LaInBiSb (space group C2/m) by r2SCAN+rVV10 -> E_form -0.77 eV atom⁻¹
NaBC (space group P63/mmc) by r2SCAN+rVV10 -> E_form -0.13 eV atom⁻¹
KRh2VO6 (space group Cmc21) by r2SCAN+U -> E_form -1.61 eV atom⁻¹
PrB4 (space group P4/mbm) by DFT-r2SCAN -> E_form -0.61 eV atom⁻¹
AcBi2 (space group P21/c) by r2SCAN+rVV10 -> E_form -0.86 eV atom⁻¹
AlP (space group P42/mnm) by r2SCAN+rVV10 -> E_form -0.65 eV atom⁻¹ [experimental value: AlP (F-43m): formation enthalpy -166.5 kJ/mol (single crystal, 298 K)]
TaZn3 (space group Pm-3m) by DFT-r2SCAN -> E_form -0.11 eV atom⁻¹
Pm7Mn9O28 (space group Cm) by r2SCAN+U -> E_form -2.69 eV atom⁻¹